Simulation summary

Calculations on a surface Zn atom (bonded to H and 3 O; 1.2 Å below the adsorbate-free surface's top heavy atom) beside reacted trisilylamine (split into H8NSi3 (on O and Zn) and H (on Zn)) on hydroxylated wz-ZnO(0001) (5.6 μ-OH nm⁻²) (coverage 0.92 per nm²) with r2SCAN ΔSCF on r2SCAN+rVV10 geometries (remark: its lab check passed, but had no case like this; the slab has an unscreened polarization field; the slab's own field lowers the top's lines by roughly 0.2 eV against the substrate's; its calibration, in a metal, may not carry over; other products may be lower) yield a Zn 2p3/2 core-level binding energy (CLBE, from the surface's pre-adsorption vacuum level, aligned to one measured peak) of 1024.07 eV.